| compound | case | functional | remark | Cl 2p3/2 core-level binding energy (CLBE, from the surface's pre-adsorption vacuum level, aligned to one measured peak) [eV] |
|---|---|---|---|---|
| am-HfO₂ with a surface OH concentration of 6.7 per nm² | Cl atom (in Cl2Hf; bonded to Hf; accepting an H bond from O) of the adsorbed product of the step O-H* + O-HfCl3* → (O)2HfCl2* + HCl (earlier: HfCl4 binds at O-H and loses Cl as HCl), coverage 0.84 per nm² | PBEsol ΔSCF on r²SCAN+rVV10 geometries | its lab check passed, but had no case like this; one small patch, and a learned potential made the glass; the product may have lower forms | 203.04 |